DFT results

Compound  Case  Theory  Remark  NQCC C_Q for ¹⁷O [MHz]
amorphous InGaZnO4 cooled from the melt at 3 K/ps  O atom (bonded to 1 In, 2 Ga and 1 Zn; 3.93 Å from the defect) at interstitial H (charge -1; as H on metal; nearest metals In at 1.8 Å, Zn at 1.9 Å, Zn at 2.1 Å, Zn at 2.3 Å and In at 3.2 Å)  HSE06 on r²SCAN geometries  such values missed their lab check; a learned potential made the glass; usually not the lowest form at this charge; includes a lasting rearrangement of the glass  -3.43